| Crystal | Space group | Case | Method | Remark | Isotropic ⁶¹Ni hyperfine coupling a [MHz] |
|---|---|---|---|---|---|
| monoclinic HfO2 | P21/c | Ni on Hf's site, charge +1, spin 1/2, about C1 symmetry, nucleus: Ni with 6 O at 1.84 to 2.06 Å, part of the defect, 1.95 Å from the atom with the most spin | DD-PBE0 on HSE06 geometries | transition-metal guests' couplings missed their lab check; a lower, rearranged state exists; the ground state is unsure; much of the isotropic part may be the PAW potential's error; the orbital term is left out, and may be large | 16.3 |
| 4H-SiC | P63mc | substitutional nickel on the silicon site (NiSi), 4H polytype, charge 0, spin 1, on the hexagonal site of Si, about Cs symmetry, nucleus: Ni with 4 C at 1.95 to 1.97 Å, part of the defect and with the most spin | DD-PBE0 on HSE06 geometries | transition-metal guests' couplings missed their lab check; much of the isotropic part may be the PAW potential's error; the orbital term is left out, and may be large | 32.2 |
| GaN | - | substitutional nickel on the gallium site (NiGa), charge -1, spin 1, about C1 symmetry, nucleus: Ni with 4 N at 2.01 to 2.03 Å, part of the defect and with the most spin | PBEsol on HSE06 geometries | transition-metal guests' couplings missed their lab check; much of the isotropic part may be the PAW potential's error; the orbital term is left out, and may be large | 36.9 |